DFT results

1. the gas-phase reaction SnI4 → SnI3 + I: PBE0-D3(BJ) r(Sn-I), leaving ligand, reactant geometry 2.667 Å, summed Wiberg-Mayer bond order to the departing ligand 0.92, relaxed force constant of the cleaved bond, before cleavage 156 N/m, sum of Bader atomic charges over the leaving ligand in the reactant -0.33 e, electronic dissociation energy to frozen fragments 250 kJ/mol